Computed values

With r²SCAN, we obtain for HfNb2TiSi4 (space group R3m) an E_f of -0.38 eV per atom.
With PBEsol, we obtain for Li2HCl (space group R-3m) an E_f of -1.07 eV per atom.
With PET-OMat-S (machine-learned potential), we obtain for Ag6Cl5I (space group #65) an E_f of -0.52 eV per atom.
With PBEsol, we obtain for SnGe (space group #194) an E_f of 0.16 eV per atom.
With PBE, we obtain for TiMo2NbO8 (space group #12) (remark: not the ground state) an E_f of -2.26 eV per atom.
Calculations on WReS2Se2 (space group #156) with rSCAN (remark: doubtful: it includes the strain energy of another functional's geometry) yield an E_f of -0.47 eV per atom.
With SevenNet-l3i5+D3(BJ) (machine-learned potential), we obtain for HfSnO4 (space group #13) an E_f of -2.62 eV per atom.
Calculations on Fe5Co3Pd2 (space group #123) with PET-OMat-S (machine-learned potential) yield an E_f of -0.03 eV per atom.
With MACE-MPA-0 (machine-learned potential), we obtain for LaTiO2Te (space group P4/mmm) an E_f of -1.88 eV per atom.
Calculations on MoCrC2 (space group #164) with LAK yield an E_f of 0.26 eV per atom.
With MACE-MPA-0 (machine-learned potential), we obtain for Mg2Sn2GeO8 (space group #12) an E_f of -2.05 eV per atom.
Calculations on Ge5Si3C2 (space group #8) with PBE yield an E_f of 0.34 eV per atom.
Calculations on Sc7GaN8 (space group #65) with PBE (remark: doubtful: it includes the strain energy of another functional's geometry) yield an E_f of -1.71 eV per atom.
Calculations on Zr3NbN4 (space group #74) with optB88-vdW (remark: doubtful: it includes the strain energy of another functional's geometry) yield an E_f of -1.81 eV per atom.
With PET-MAD-S 1.6 (machine-learned potential), we obtain for YAg2GaH8 (space group #82) an E_f of 0.02 eV per atom.
With PET-OMAD-S (machine-learned potential), we obtain for Pt2Sb3 (space group P63/mmc) an E_f of -0.33 eV per atom.